First-principles data

## Ta-V-W-Mn compound Ta4VWMn2 (space group P4/mmm, No. 123)
PET-MAD-S 1.6 (machine-learned potential) results
volume: 15.3 Å³/atom

## NiMn2NbO6 (space group P1)
DFT-PBEsol results
net magnetic moment: 0.10 μB/atom

## BaCa2NP (space group P4/mmm, No. 123)
TPSS results
formation energy: -0.91 eV/atom

## cadmium lanthanum manganese oxide (CdLa2MnO6) (space group R3, No. 146), R3 ordering, 71% unlike pairs
DFT-PBEsol results
volume: 13.4 Å³/atom